Computed values

Compound & Space group & Case & Theory & Remark & Result & experiment \\
\hline
Nb2MnS6 & C2/m & freestanding sheet, layer count 1 & r2SCAN+rVV10 & not the ground state & DOS near E_F (about ±0.2 eV) 0.268 states/eV per atom; near-E_F spin polarization -56.78 %; largest on-site spin moment 3.235 μB & - \\
AlZn2CaSi & Imm2 & (100) slab, 12.0 Å thick & PET-OMat-S (machine-learned potential) & - & surface energy 0.88 J/m2 & - \\
NiRhY4 & C2/c & (001) slab, 5.0 Å thick & r2SCAN+rVV10 & - & DOS near E_F (about ±0.2 eV) 0.898 states/eV per atom & - \\
BaRh2Zn2 & I4/mmm & (100) surface, 9.0 Å film & r2SCAN+SOC & doubtful: it includes the strain energy of another functional's geometry & surface energy 1.09 J/m2 & - \\
PtNbS2Te2 & - & freestanding sheet & WC & doubtful & work function 4.57 eV & - \\
rutile SnO2 & P4_2/mnm & - & PBEsol & - & a-axis lattice constant 4.773 angstrom; lattice parameter c 3.216 angstrom; calculated density 6.829 g/cm^3; mean distance to the closest neighbouring atom 2.067 angstrom; average distance from Sn to its 6 nearest neighbors 2.071 angstrom & a = 4.737, c = 3.186 Å (rutile, 298 K), density = 6.9 g/cm³ (cassiterite, average for mineral) \\
TiZnN2 & I-42d & C atom occupying a N lattice site (CN), sublattice concentration 1/16 & r2SCAN+D3(BJ)-ATM & - & total spin magnetic moment of the cell 1 μB; largest on-site spin moment 0.386 μB & - \\
AuPd2Ca4 & R-3m & (10-11) slab, 12.7 Å thick & WC & - & work function 2.70 eV & - \\